Calculated properties

With r²SCAN+rVV10, we obtain for initially bare rutile TiO2(110), after adsorbing 3.5 HF per nm² (1.15 nm² cell) (remark: a rebuilt layer, which a real surface needn't reach; from a provisional projection; sensitive to the slab's thickness) a mean ICOHP for F-Ti pairs where the added F binds to 2 Ti of -3.22 eV and an ICOBI_avg (F–Ti) for added F with 2 F–Ti bonds of 0.38.